Calculated properties

Task: estimate the r2SCAN result for Ga₂In₂Ti₇B₈ [P6̄m2, no. 187].
Answer: net moment 0.00 μB per atom

Q: What does HSE06 give for U₈PtSr₇Ba₁₆O₄₈ [P1̄, no. 2]?
A: The net moment is 0.00 μB per atom.

Task: estimate the r2SCAN result for Sr2NF [Pnma].
Answer: net moment 0.00 μB per atom

Q: What does r2SCAN give for ScHfFe4 [P63mc]?
A: The net moment is 1.19 μB per atom.

Q: What does r2SCAN give for RbTi5O8 [Cm] (remark: the magnetic order is undecided)?
A: The net moment is 0.14 μB per atom.

Q: What does r2SCAN give for RhHfAs [P6₃mc, no. 186]?
A: The net moment is 0.00 μB per atom.

Task: estimate the r2SCANh result for Mn₇Y₈CaO₂₄ [P1̄, no. 2].
Answer: net moment 0.68 μB per atom

Task: estimate the r2SCAN result for La3GaC [Pnma].
Answer: net moment 0.00 μB per atom

Task: estimate the r2SCAN result for Pt₅₀LaBa [R3̄, no. 148] (remark: the magnetic order is undecided).
Answer: net moment 0.14 μB per atom

Q: What does PBEsol give for Fe₂TbCaSi₄ [Pm, no. 6] (remark: 4f moments left out)?
A: The net moment is 0.00 μB per atom.

Q: What does r2SCAN give for SrNaSiTe₃ [C2/m, no. 12]?
A: The net moment is 0.00 μB per atom.

Q: What does r2SCAN give for Ru₂CaB₂ [Fddd, no. 70]?
A: The net moment is 0.00 μB per atom.

Q: What does r2SCAN give for In₃Cd₃As₂PSe₃ [Cm, no. 8]?
A: The net moment is 0.00 μB per atom.

Q: What does r2SCAN give for Mo₃WBC₃ [P6̄m2, no. 187]?
A: The net moment is 0.00 μB per atom.

Q: What does r2SCAN give for B7AsP6 [P3m1]?
A: The net moment is 0.00 μB per atom.

Q: What does r2SCAN give for Al₃MnSc₂ [R3̄m, no. 166] (remark: the magnetic order is undecided)?
A: The net moment is 0.00 μB per atom.

Q: What does r2SCAN+rVV10 give for NaLaSe2 [I41/amd]?
A: The net moment is 0.00 μB per atom.

Q: What does r2SCAN+rVV10 give for BeZr6Cl12 [R-3]?
A: The net moment is 0.00 μB per atom.

Q: What does r2SCANh give for Ti₈Hf₃GdO₂₃F [P1, no. 1] (remark: the magnetic order is undecided)?
A: The net moment is 0.19 μB per atom.

Task: estimate the HSE06 result for PdCu₈Ba₇Si₁₆O₄₈ [P1, no. 1] (remark: the magnetic order is undecided).
Answer: net moment 0.00 μB per atom

Task: estimate the HSE06 result for GaPd₂NaSe₄ [I4̄2d, no. 122].
Answer: net moment 0.00 μB per atom

Task: estimate the r2SCAN result for ThBePO₄N [P2₁/c, no. 14].
Answer: net moment 0.00 μB per atom

Q: What does r2SCAN+rVV10 give for AgY₃Na₂Te₆ [C2/m, no. 12]?
A: The net moment is 0.00 μB per atom.

Q: What does r2SCAN give for Pt₇Ta [P6̄m2, no. 187]?
A: The net moment is 0.00 μB per atom.

Q: What does r2SCAN+rVV10 give for Au [P3̄m1, no. 164]?
A: The net moment is 0.00 μB per atom.

Task: estimate the r2SCAN result for Ta₄HfSc₃Ba₈O₂₄ [Pm3̄m, no. 221].
Answer: net moment 0.00 μB per atom

Task: estimate the OFR2 result for Ga₂CdAg₃Te₆ [Pm, no. 6].
Answer: net moment 0.00 μB per atom

Q: What does r2SCANh give for Sn₆InAuBi₄Y₄O₂₈ [P1, no. 1]?
A: The net moment is 0.00 μB per atom.

Q: What does r2SCAN give for Cr₂Hf₂C₃ [C2/m, no. 12]?
A: The net moment is 0.00 μB per atom.

Q: What does r2SCAN give for Sr11GdBi11Cu12MgS36 [Pm] (remark: the magnetic order is undecided)?
A: The net moment is 0.10 μB per atom.

Q: What does r2SCAN give for delta-Y₂Si₂O₇ [Pnma, no. 62]?
A: The net moment is 0.00 μB per atom.

Task: estimate the r2SCAN result for ordered Cs₀.₅Rb₀.₅Sc₂Hf₂N₅ [P2/m, no. 10].
Answer: net moment 0.00 μB per atom